Computed values

1. Ag2HgSnS2Te2 (space group C2), As substituting for S, 1 in 8: r²SCAN+D3(BJ) (remark: doubtful: it includes the strain energy of another functional's geometry) substitution energy 1.2 eV
2. palladium silicide (space group P31m), Ca at the Pd position (Ca(Pd)) (4-fold site), sublattice concentration 1/18: DFT-PBEsol substitution energy 1.9 eV
3. CrPt5 (space group Amm2), Ni substituting for Cr, 1 in 6: DFT-r2SCAN substitution energy 1.0 eV
4. TiRuNiAl intermetallic (space group F-43m), Mn at the Ni position (Mn(Ni)), sublattice concentration 1/8: rev-vdW-DF2 (remark: doubtful: it includes the strain energy of another functional's geometry) substitution energy -0.2 eV
5. ZrTi2N4 (space group Cmcm), Ta substituting for Ti, 1 in 12: DFT-HSE06 substitution energy 0.0 eV
6. Ag2Cu3 intermetallic (space group P42/m), Mn at the Cu position (Mn(Cu)) (next to 6 Ag and 6 Cu), sublattice concentration 1/18: DFT-r2SCAN substitution energy -0.1 eV
7. magnesium zinc oxide MgZnO2 (space group I-42d), Mn at the Zn position (Mn(Zn)), (001)-oriented, in-plane biaxial strain of +0.75%, 1 of 8 sites doped: DFT-HSE06 (remark: doubtful: it includes the strain energy of another functional's geometry) substitution energy -0.7 eV
8. TaNb2W5 intermetallic (space group I4/mmm), Mo at the Ta position (Mo(Ta)), sublattice concentration 1/4: PET-MAD-S 1.6 (machine-learned potential) substitution energy 0.2 eV
9. Ti8N3O (space group C2/m), C at the N position (C(N)) (site 1 of 2), sublattice concentration 1/9: DFT-r2SCAN substitution energy 2.1 eV
10. zirconium niobium oxide Zr3NbO (space group R-3m), F at the O position (F(O)), sublattice concentration 1/7: GAM (remark: doubtful: it includes the strain energy of another functional's geometry) substitution energy 1.7 eV
11. calcium gallium aluminum sulfide CaGaAlS4 (space group C2/c), Co at the Ga position (Co(Ga)), sublattice concentration 1/6: DFT-PBEsol substitution energy 2.2 eV
12. α-PbO2-type titanium dioxide, Pb at the Ti position (Pb(Ti)), sublattice concentration 1/8: optB86b-vdW (remark: doubtful: it includes the strain energy of another functional's geometry) substitution energy 7.2 eV
13. Al6As5Sb (space group P-4m2), Sn substituting for Al (site 3 of 3), 1 in 12: DFT (LDA) substitution energy 1.5 eV
14. calcium zirconium iridium silicide CaZrIr4Si4 (space group P4/mmm), Al at the Si position (Al(Si)) (site 2 of 2), sublattice concentration 1/16: DFT-r2SCAN substitution energy 0.5 eV
15. Ag5Cu4 (space group C2/m), Ni substituting for Ag (site 2 of 3), 1 in 20: DFT-HSE06 (remark: doubtful: it includes the strain energy of another functional's geometry) substitution energy 0.7 eV
16. double perovskite strontium aluminum tantalate, Mn at the Ta position (Mn(Ta)), sublattice concentration 1/4: MS1 (remark: doubtful: it includes the strain energy of another functional's geometry) substitution energy 5.5 eV
17. KInGe2O6 (space group C2/c), Cl at the O position (Cl(O)) (site 2 of 3), sublattice concentration 1/24: DFT-PBEsol substitution energy 2.7 eV
18. Ti2NbB4 (space group Immm), Zr substituting for Nb, 1 in 5: DFT-PBEsol substitution energy 0.0 eV
19. potassium metatitanate (space group Cmcm), Zr at the Ti position (Zr(Ti)), sublattice concentration 1/6: DFT-HSE06 substitution energy 0.0 eV
20. CoPt3 intermetallic (space group Pm-3m), Na at the Pt position (Na(Pt)), sublattice concentration 1/24: SevenNet-l3i5 (machine-learned potential) substitution energy 0.6 eV
21. SnSi5C6 (space group C222), B at the C position (B(C)) (next to 4 Si), sublattice concentration 1/12: DFT-PBEsol substitution energy 1.9 eV
22. PtAg3 intermetallic (space group Pm-3m), Sb at the Pt position (Sb(Pt)), sublattice concentration 1/8: DFT-HSE06 substitution energy -0.1 eV
23. ZrSiO4 (space group I41/amd), C substituting for O, 1 in 24: r²SCAN+rVV10 substitution energy 8.9 eV
24. CsCl-type PdAl, Mn at the Pd position (Mn(Pd)), sublattice concentration 1/16: DFT-PBEsol (remark: doubtful) substitution energy 1.4 eV
25. ZnSnAsSb (space group I212121), In substituting for Sn, 1 in 8: DFT-r2SCAN substitution energy -0.2 eV
26. Hf3ZrCo2 intermetallic (space group Pmc21), Rh at the Co position (Rh(Co)) (next to 5 Hf and 2 Zr), sublattice concentration 1/8: BEEF-vdW substitution energy -0.8 eV
27. Ga5Al3P6As2 (space group Cm), Pb at the Al position (Pb(Al)) (next to 3 As and 1 P), sublattice concentration 1/6: optB88-vdW (remark: doubtful: it includes the strain energy of another functional's geometry) substitution energy 2.6 eV
28. indium gallium aluminum phosphide In2Ga3Al3P8 (space group Pm), Si at the Al position (Si(Al)) (site 2 of 3), sublattice concentration 1/6: DFT-HSE06 (remark: doubtful: it includes the strain energy of another functional's geometry) substitution energy 2.2 eV
29. cobalt cadmium nitride Co3CdN (space group Pm-3m), C at the N position (C(N)), sublattice concentration 1/7: DFT-PBEsol substitution energy 0.6 eV
30. NbCo5 intermetallic (space group C2/c), Ru at the Co position (Ru(Co)) (next to 10 Co and 2 Nb), sublattice concentration 1/30: DFT-PBEsol substitution energy 0.1 eV
31. BaCuSbSe3 (space group P-1), Cd substituting for Sb, 1 in 6: DFT-r2SCAN substitution energy -1.0 eV
32. In2Ga2As3Sb (space group Fmm2), Sn at the Sb position (Sn(Sb)), sublattice concentration 1/4: DFT-PBEsol substitution energy 0.8 eV